Computed values

* HFeSe2 [Pnnm], +2.4% biaxial strain in the (001) plane, other dimensions held: DFT (PBEsol) mean distance to the nearest neighbour 1.890 Å, shortest distance from Se to its first shell of neighbours 1.723 Å, longest distance from Se to its first shell of neighbours 1.723 Å
* InTe2 [No. 164], +1% biaxial strain in the (001) plane: r2SCAN meta-GGA calculated band gap 0.0 eV
* ordered Hf0.5Zr0.5SeTe, freestanding sheet: DFT (PBEsol) lattice constant a 3.799 Å, lattice constant b 6.593 Å, mean distance to the nearest neighbour 2.720 Å, height between the outermost atoms 3.370 Å, shortest distance from Te to its first shell of neighbours 2.880 Å, longest distance from Te to its first shell of neighbours 2.898 Å
* CoCO3 [R-3c], spins ferromagnetic: TPSS largest spin moment on one atom 2.654 μB
* WTe2, sheet: DFT (PBEsol) calculated band gap 1.2 eV
* ZrWGe2Si2 [No. 5]: DFT (PBE) volume 16 Å³ per atom
* Hf3Co4Ni2Si6 [No. 12]: PET-OMat-S (machine-learned potential) formation energy -0.7 eV per atom
* TiSi2 (titanium disilicide) [No. 225]: r2SCAN meta-GGA density of states within about 0.2 eV of the Fermi level 0.651 states/eV per atom, mean Fermi velocity 5.491 10⁵ m/s, spin polarisation near the Fermi level 31.88 %
* TiNbCo4Al2 [No. 166]: PET-OMat-S (machine-learned potential) shear modulus (Hill average) 107.1 GPa, Young's modulus (Hill average) 267.9 GPa, elastic constant C11 322.2 GPa, elastic constant C12 107.3 GPa, elastic constant C13 104.9 GPa, elastic constant C33 330.6 GPa
* CaPbZrHfO6 [No. 82]: MACE-MPA-0+D3(BJ) (machine-learned potential) volume 14 Å³ per atom
* Ti5Nb3 [No. 6]: SevenNet-0 (machine-learned potential) lowest optical phonon at the zone centre (negative if imaginary) -28.36 cm⁻¹
* Co3Ag3Sn2 [No. 99], at 10 GPa: DFT (PBEsol) (remark: doubtful) volume 14 Å³ per atom